DFT results

At the HSEsol level, Y on La's site in hexagonal La2O3 (space group P-3m1) (in its lowest form at each charge) (remark: the supercell may bias an open shell's anisotropy; not checked against measurements) shows a lowest principal value of the elastic dipole (positive if it expands the crystal) (charge +1, Fermi level at the valence band top) of -6.4 eV, a middle principal value of the elastic dipole (positive if it expands the crystal) (charge +1, Fermi level at the valence band top) of -0.6 eV and a highest principal value of the elastic dipole (positive if it expands the crystal) (charge +1, Fermi level at the valence band top) of -0.4 eV.